Computed values

| compound | space group | system | functional | remark | result |
|---|---|---|---|---|---|
| cubic ordered GaAs0.75P0.25 | P-43m | neutral V_As, 32-atom cell | DFT (LDA) | doubtful | total spin moment per cell 0.000 μB; maximum site-projected spin moment 0.000 μB |
| BeBr2 | Ibam | neutral Be vacancy, 30-atom cell | r2SCAN+D3(BJ) | - | mean outward displacement of first-shell atoms from the defect site -0.039 Å; maximum displacement of a host atom from its unrelaxed position 0.366 Å |
| monoclinic ordered Si1.5Ge1.5N4 | Pm | - | DFT-PBE | - | mean electronic dielectric constant ε_∞ 4.714; polarization-averaged long-wavelength refractive index 2.171 |
| IrCo3 | P-6m2 | neutral Co vacancy (next to 12 Co), 36-atom cell, Co-rich | DFT-PBEsol | - | ΔE_f 2.36 eV |
| monoclinic ordered Cd0.25Hg0.5Zn0.25S | Cm | (0 1 0)-oriented surface, 8.2 Å film | DFT-PBE | - | average nearest-neighbour interatomic distance 2.418 Å; height difference between the highest and lowest nuclei in the film 6.749 Å; minimum distance between any two atoms 2.288 Å |
| hexagonal Mg-In compound Mg5In | P-62m | neutral In_Mg (next to 2 In and 10 Mg), 36-atom cell | DFT-PBE | - | DOS near E_F (about ±0.4 eV) 0.358 states/eV per atom |
| Bi2O2Se | I4/mmm | neutral Bi vacancy, 25-atom cell, from the pure elements | PBEsol+D3 | doubtful: it includes the strain energy of another functional's geometry | ΔE_f 5.33 eV |
| aluminum nitride (AlN) | - | two-dimensional (2D) nanosheet | revPBE+D3(BJ) | - | E_vac − E_VBM 5.20 eV |